Computed values

Compound; Space group; Method; Result
In4I4Br; C2/m, #12; r2SCAN+rVV10; mean energy of the filled bromine 4p states measured from the Fermi level -3.49 eV
NbMo2Te4Se2; R3m; r2SCAN+rVV10; "mean energy of the filled tellurium 5p states measured from the Fermi level -2.96 eV; Se 4p orbital occupancy per atom 4.3; mean energy of the filled selenium 4p states measured from the Fermi level -2.99 eV"
La6GeAs2S3; C2/m, #12; r2SCAN+rVV10; "mean energy of the filled germanium 4p states measured from the Fermi level -1.25 eV; As 4s orbital occupancy per atom 1.5; mean energy of the filled arsenic 4s states measured from the Fermi level -10.41 eV; As 4p orbital occupancy per atom 3.7; mean energy of the filled arsenic 4p states measured from the Fermi level -2.44 eV; S 3p orbital occupancy per atom 4.6"
La4PS3; I4/mmm, #139; r2SCAN+rVV10; mean energy of the filled sulfur 3p states measured from the Fermi level -4.55 eV
Zr4InC2Te; P-6m2, #187; r2SCAN; "mean energy of the filled carbon 2p states measured from the Fermi level -3.26 eV; Te 5s orbital occupancy per atom 1.7; mean energy of the filled tellurium 5s states measured from the Fermi level -12.47 eV; Te 5p orbital occupancy per atom 4.4; mean energy of the filled tellurium 5p states measured from the Fermi level -4.13 eV"
Ag5UCl12; P-1, #2; r2SCAN+rVV10; mean energy of the filled chlorine 3p states measured from the Fermi level -2.98 eV
SrLa4Te6; Cmcm; r2SCAN+rVV10; mean energy of the filled tellurium 5p states measured from the Fermi level -3.26 eV
C18H12CuS12; P-1; r2SCAN+rVV10; mean energy of the filled sulfur 3p states measured from the Fermi level -4.81 eV
LaCrMnC2; I-4m2, #119; r2SCAN; "mean energy of the filled manganese 3d states measured from the Fermi level -2.84 eV; C 2p orbital occupancy per atom 3.3; mean energy of the filled carbon 2p states measured from the Fermi level -3.58 eV"
Y4GaCBi; Cmcm, #63; r2SCAN; "mean energy of the filled carbon 2p states measured from the Fermi level -2.51 eV; Bi 6s orbital occupancy per atom 1.6; mean energy of the filled bismuth 6s states measured from the Fermi level -11.52 eV; Bi 6p orbital occupancy per atom 3.8; mean energy of the filled bismuth 6p states measured from the Fermi level -3.07 eV"
CmCuZnP2; P3m1, #156; r2SCAN; "mean energy of the filled zinc 3d states measured from the Fermi level -8.25 eV; P 3p orbital occupancy per atom 4.2; mean energy of the filled phosphorus 3p states measured from the Fermi level -3.89 eV"
CsPb2MnBr8; P-1; r2SCAN+U+rVV10; "mean energy of the filled manganese 3d states measured from the Fermi level -3.96 eV; Br 4p orbital occupancy per atom 5.4; mean energy of the filled bromine 4p states measured from the Fermi level -2.01 eV"
Cu4Sn2S5; R-3m, #166; r2SCAN; mean energy of the filled sulfur 3p states measured from the Fermi level -3.91 eV
U3Np2P2; C2/m, #12; r2SCAN; "mean energy of the filled neptunium 5f states measured from the Fermi level -0.98 eV; P 3p orbital occupancy per atom 3.1; mean energy of the filled phosphorus 3p states measured from the Fermi level -3.64 eV"
Y3AsTe2; P-3m1, #164; r2SCAN+rVV10; "mean energy of the filled tellurium 5s states measured from the Fermi level -12.88 eV; Te 5p orbital occupancy per atom 4.5; mean energy of the filled tellurium 5p states measured from the Fermi level -4.55 eV"
LaMgBi2; P4/mmm; r2SCAN+rVV10; mean energy of the filled bismuth 6p states measured from the Fermi level -2.63 eV